Formula, System, Method, Remark, Result
gaseous EtCOOH, name: propionic acid, ωB97X-D3(BJ), -, stockholder (Hirshfeld) charge on the CH3 group 0.03 e; stockholder (Hirshfeld) charge on the CH2 group 0.04 e; partial charge (Hirshfeld) of the C not bound to any H 0.19 e; stockholder (Hirshfeld) charge on the OH group 0.01 e; partial charge (Hirshfeld) of the O not bound to any H -0.28 e
SiClI2* → SiI2* + Cl* on the Si-terminated NiSi2(111) surface, -, harmonic transition-state theory on optB88-vdW//rev-vdW-DF2, the same calculation in rev-vdW-DF2 missed its lab check on barriers; a reactant or product has no intact minimum, base-10 logarithm of the forward reaction rate constant in s⁻¹ at 200 °C 5.5; base-10 logarithm of the forward reaction rate constant in s⁻¹ at 300 °C 6.8; base-10 logarithm of the forward reaction rate constant in s⁻¹ at 400 °C 7.7